* intergranular diffusion of Cu in fcc Rh along the (321)[-111] symmetric tilt CSL boundary (Σ7): r²SCAN (remark: this method missed its lab check) migration barrier of the pair of substitutional Cu and a vacancy on Rh sites (along [-111]) 0.89 eV, migration barrier of the pair of substitutional Cu and a vacancy on Rh sites (along [1-45]) 0.91 eV, migration barrier of the Cu interstitial or interstitialcy (along [-111]) 1.69 eV
* cleavage of the Zn–Se bond by HF in water for the Zn(OH)(H₂O)₂-SeH cluster model of ZnSe, extra explicit waters: 3, etchant: 1 M, path: new group binds to the metal first: LC-ωPBE-D3(BJ)/SMD//B3LYP-D4 (remark: this method missed its lab check; the metal has fewer neighbors than in many solids, so may react far more easily than its film; the metal may hold too few waters; ωB97M-V's barriers on metals are below measured ones) Gibbs energy barrier at 25 °C (largest rise from the reactants or any minimum reached first) 60.6 kJ/mol, log10 of the Eyring rate per bond in s⁻¹ (25 °C, 1 mol/L of etchant) 2.2
* amorphous ternary oxide containing gallium and zinc in a mole ratio of 1 to 1, O atom (bonded to 2 Ga and 1 Zn at 1.85 to 1.99 Å), defect-free, melt-quenched sample 5: r²SCAN with semicore states (remark: such values missed their lab check; a learned potential made the glass) quadrupole coupling C_Q of ¹⁷O 5.07 MHz
* amorphous mixed oxide of indium, gallium and zinc in the atomic proportions 2:1:3, Zn atom (bonded to 4 O; 3.14 Å from the defect) at an O vacancy holding one H (charge -1; as H on metal; the missing O was bonded to 2 In and 1 Ga; nearest metals Ga at 2.0 Å, In at 2.4 Å, In at 2.4 Å, Zn at 3.1 Å and Ga at 3.1 Å): r²SCAN (remark: such values missed their lab check; a learned potential made the glass; it may ionize in a larger cell; metals trap two of the electrons, and in HSE06 such forms are almost never as stable as charge +1; includes a lasting rearrangement of the glass) quadrupole coupling C_Q of ⁶⁷Zn 19.1 MHz, field-gradient asymmetry η 0.45
* hydroxylated (101) face of α-cristobalite SiO₂ with 4.9 OH nm⁻² present as single silanols, band of the O-H stretch of weakly hydrogen-bonded OH bonded to Hf and Si (one mode per cell) at the reacting site after the step O-HfCl3* + H2Se → O-HfCl2(SeH)* + HCl (earlier: HfCl4 binds at O-H and loses Cl as HCl), in-plane cell area of 1.6 nm²: GGA-PBEsol (remark: the product may have lower forms) mean length of the stretching bonds 0.997 Å
* gas-phase dissociation As(SMe)3⁻ → As(SMe)2 + SMe⁻: ωB97M-V//ωB97X-D3(BJ) (remark: not checked against measurements) dissociation energy at 0 K 1.05 eV
* interstitial oxygen near the interface between amorphous HfO₂ and the underlying amorphous InGa₃Zn₂O₈, interface 1, 2.5 Å into a-HfO₂, bonds to 2 Hf + 1 O (q = +2) and to 3 Hf + 1 Zn (q = -2): TASK (remark: one site in one model; a metastable level in HSE06; the glass itself may hold the carrier; the defect moves or rebonds away from this site; its depth differs with its charge; the same calculation in HSE06 missed its lab check) transition level above valence band of amorphous InGa3Zn2O8 (+2/+1) 0.54 eV
* cubic zinc-blende BeO with 16.7% of the cations substituted by Mg, zero pressure, one Be₄₀Mg₈O₄₈ SQS: r²SCAN+rVV10 (remark: not checked against measurements) energy relative to the wurtzite phase 32.8 meV per formula unit